Al2MoRh3 (No. 123), (110) facet, 4.0-Å-thick slab; r²SCAN+rVV10; surface energy γ 2.66 J/m²
CuInPd4 (No. 12), (110) facet, 10.4-Å-thick slab; r2SCAN; surface energy γ 1.64 J/m²
B2Hf2In (No. 65); PET-MAD-S 1.6 (machine-learned potential) (remark: doubtful: it relaxed to a cell whose proportions differ from the given one's by over 8%); K_0 116 GPa
B3N2P (No. 119), (100) facet, 6.9-Å-thick slab; HISS; IP 5.40 eV
Hg2MgS4Zn (No. 156), point defect Cd_{Hg} (site 2 of 2), x_Cd = 25%; PBEsol; theoretical largest spacing between adjacent energy levels near the Fermi level 0.499 eV; theoretical electronic gap between occupied and empty levels 0.499 eV
C3Nb2Zr2 (No. 12), (001) facet, 5.3-Å-thick slab; PBEsol; theoretical electronic band gap 0.00 eV
AuPd3Sb8 (No. 148), (0001) facet, 3.8-Å-thick slab; r²SCAN+SOC; work function Φ 4.30 eV
Ge2Pt2Zn3 (No. 194), point defect Al_{Zn} (9-fold site), site fraction 1/18; r2SCAN; ΔE_sub -0.57 eV
Ge4MoTi (No. 22), (110) facet, 8.5-Å-thick slab; r2SCAN; average nearest-neighbour interatomic distance 2.551 Å; separation of the film's two opposite outermost atomic planes 7.977 Å; minimum nearest-neighbour distance 2.513 Å
A15 Nb3Si, point defect Pd_{Si}, site fraction 1/8; MGGAC; electronic density of states near the Fermi level (within about 0.4 eV) 0.974 states/eV per atom
IrSi (No. 14), (010) facet, 20.5-Å-thick slab; optB88-vdW (remark: doubtful: it includes the strain energy of another functional's geometry); surface energy γ 2.12 J/m²
NbRu3, thin film exposing the (0001) face, ~9 Å thick, outermost Ru replaced by Pt; r2SCAN (remark: doubtful); electronic density of states near the Fermi level (within about 0.2 eV) 0.671 states/eV per atom